DFT (LDA) gives a neutral Ar interstitial in ZrVI6 (P-31m) (24-atom cell, from the pure elements) (remark: not the ground state; doubtful: it includes the strain energy of another functional's geometry) a formation energy E_f of 0.68 eV.